Simulation summary

crystal, symmetry, functional, theoretical band gap [eV]
NaBC, P63/mmc, HSEsol, 1.75
Ca2ZnTe2S, Immm, WC, 0.77